First-principles data

| formula | case | method | remark | result |
|---|---|---|---|---|
| As-doped 2H-WS₂ (P63/mmc) with 2.08% of S sites substituted (7.7×10²⁰ cm⁻³) | layered bulk, neutral dopants in a periodic supercell, undoped r2SCAN+rVV10 lattice parameters, without SOC | TASK on r2SCAN+rVV10 geometries | not checked against measurements | impurity scattering potential for holes (rms matrix element times cell volume) at q = 0.66 Å⁻¹ and 0.67 eV from the valence band edge 44 eV Å³ |
| diamond (Fd-3m) with B on 1.56% of the C sites (2.8×10²¹ cm⁻³) | periodic array of neutral dopants, at the undoped r2SCAN lattice, no spin-orbit coupling | HSE06 on r2SCAN geometries | not checked against measurements | impurity scattering potential for holes (rms matrix element times cell volume) at q = 0.88 Å⁻¹ and 0.72 eV from the valence band edge 3 eV Å³ |
| SiGe (space group F-43m) doped with 7.3×10²⁰ cm⁻³ Ga occupying 3.12% of the Ge sublattice | atomically ordered alloy, neutral dopants on a regular lattice, r2SCAN cell of the dopant-free crystal, SOC off | r²SCAN | not checked against measurements | impurity scattering potential for holes (rms matrix element times cell volume) at q = 0.57 Å⁻¹ and 0.34 eV from the valence band edge 58 eV Å³ |
| B-substituted 4H-SiC (P63mc, 6.25% of Si atoms replaced, dopant density 3.0×10²¹ cm⁻³) | uncharged dopants in a regular array, each on a hexagonal site next to 4 carbon atoms, r2SCAN lattice as before doping, 3m symmetry at the dopant, SOC ignored | TASK on r2SCAN geometries | not checked against measurements; another form is close in energy, and other methods may prefer it | impurity scattering potential for holes (rms matrix element times cell volume) at q = 1.18 Å⁻¹ and 0.60 eV from the valence band edge 38 eV Å³ |
| germanium (space group Fd-3m) substitutionally doped with boron to 8.1×10²⁰ atoms/cm³ (1.85 atomic percent) | neutral dopants in a periodic supercell, undoped r2SCAN lattice parameters, without SOC, CBM taken at L | LAK on r2SCAN geometries | not checked against measurements | impurity scattering potential for holes (rms matrix element times cell volume) at q = 0.64 Å⁻¹ and 0.47 eV from the valence band edge 7 eV Å³ |
| gallium-doped 4H-SiC (P6_3mc) with [Ga_Si] = 3.8×10²⁰ cm⁻³ (0.781% of that sublattice) | uncharged dopants in a regular array, each on a hexagonal site next to 4 carbon atoms, r2SCAN lattice as before doping, 3m symmetry at the dopant, SOC ignored | r²SCAN | not checked against measurements; another form is close in energy, and other methods may prefer it | impurity scattering potential for holes (rms matrix element times cell volume) at q = 0.31 Å⁻¹ and 0.06 eV from the valence band edge 100 eV Å³ |
| Si (Fd-3m) with Al on 0.781% of the Si sites (3.9×10²⁰ cm⁻³) | periodic array of neutral dopants, at the undoped r2SCAN lattice, no spin-orbit coupling | HSE06 on r2SCAN geometries | not checked against measurements | impurity scattering potential for holes (rms matrix element times cell volume) at q = 0.50 Å⁻¹ and 0.23 eV from the valence band edge 54 eV Å³ |
| GaAs (F-43m) with 6.25% of the As atoms replaced by Si (1.4×10²¹ cm⁻³) | non-SOC calculation, ordered array of neutral impurities, host at its undoped r2SCAN lattice constants | TASK on r2SCAN geometries | not checked against measurements | impurity scattering potential for holes (rms matrix element times cell volume) at q = 0.78 Å⁻¹ and 0.29 eV from the valence band edge 93 eV Å³ |